formula, symmetry, theory, lattice thermal conductivity along the a axis at 300 K from the Boltzmann transport equation with r2SCAN [W m⁻¹ K⁻¹], "κ_lat,b (300 K, BTE, r2SCAN) [W m⁻¹ K⁻¹]", "κph ∥ c (300 K, BTE, r2SCAN) [W m⁻¹ K⁻¹]", "phonon mean free path at 50% cumulative lattice thermal conductivity at 300 K (BTE, r2SCAN) [nm]", "average lattice thermal conductivity κL at 300 K without isotope scattering (Boltzmann transport equation, r2SCAN) [W m⁻¹ K⁻¹]", "τ_4ph⁻¹/τ_tot⁻¹ for heat-carrying modes (r2SCAN-BTE, T = 300 K) [%]"
FeSi-type OsSi, P213, r²SCAN, 18.08, 18.08, 18.08, 54.5, 18.40, 4.4
trigonal AlGeO3, No. 162, r²SCAN, 50.61, 50.61, 33.20, 208.8, 46.49, 1.6
orthorhombic CaLu2O4, No. 62, r²SCAN, 2.02, 5.18, 2.05, 14.9, 3.09, 13.6
tetragonal Cu2BeSiTe4, No. 121, r²SCAN+rVV10, 15.83, 15.83, 12.27, 178.8, 15.21, 15.0